* LaNa2S4Y [No. 119]: DFT-PBEsol energy of formation -1.85 eV/atom
* Sr4Te3S [Pm-3m]: optB88-vdW energy of formation -1.95 eV/atom
* AgN2Nb [No. 166]: DFT-HSE06 (remark: doubtful) energy of formation -0.37 eV/atom
* 1T-niobium disulfide: RPA@r2SCAN energy of formation -1.19 eV/atom; vs measured: NbS2 (phase not stated): formation enthalpy -356 kJ/mol (298.15 K)
* Cd6Mg2S5Se3 [No. 156]: DFT-r2SCAN energy of formation -0.97 eV/atom
* Sr2CuSb [Fm-3m]: PET-OMat-S (machine-learned potential) energy of formation -0.55 eV/atom
* Ba4TiRu3O12 [R-3m]: DFT (LDA) (remark: doubtful: it includes the strain energy of another functional's geometry) energy of formation -2.51 eV/atom
* Sc2Co3Al [P63/mmc]: PET-OMat-S (machine-learned potential) energy of formation -0.45 eV/atom
* Ca6CrO7S [No. 216]: MS-PBEl (remark: doubtful: it includes the strain energy of another functional's geometry) energy of formation -2.43 eV/atom
* Co5Ge3 [No. 65]: DFT-PBEsol energy of formation -0.22 eV/atom
* Co2Cu2MoZr3 [No. 99]: DFT-r2SCAN energy of formation 0.06 eV/atom
* Nb3Pt5 [P4/mmm]: DFT-r2SCAN energy of formation -0.66 eV/atom
* Rb2NiF5 [P4/mmm], spins ferromagnetic: WC (remark: doubtful: it includes the strain energy of another functional's geometry) energy of formation -2.44 eV/atom
* B4BiP3 [No. 38]: DFT-PBEsol energy of formation 0.05 eV/atom
* HfTe2 [P63/mmc]: r2SCAN+rVV10 (remark: doubtful: it includes the strain energy of another functional's geometry) energy of formation -0.83 eV/atom
* BaCdO6Sn2 [No. 155]: SevenNet-l3i5 (machine-learned potential) energy of formation -1.73 eV/atom
* CO2 [Pa-3]: MACE-MPA-0+D3(BJ) (machine-learned potential) energy of formation -1.52 eV/atom
* BiInO8V2 [No. 82]: DFT-r2SCAN energy of formation -2.19 eV/atom
* CrIr5V4 [No. 123]: DFT-r2SCAN energy of formation -0.46 eV/atom
* Ga2GeRu2 [No. 164]: DFT-PBEsol energy of formation -0.23 eV/atom
* Al3Ti4V [No. 139]: optB88-vdW (remark: doubtful: it includes the strain energy of another functional's geometry) energy of formation -0.32 eV/atom
* MnMoS4Cl [P4/nmm]: r2SCAN+rVV10 energy of formation -0.64 eV/atom
* C4Si3Ti [No. 38]: RPA@r2SCAN energy of formation -0.16 eV/atom
* Sn2Te3 [No. 166]: rVV10 energy of formation -0.16 eV/atom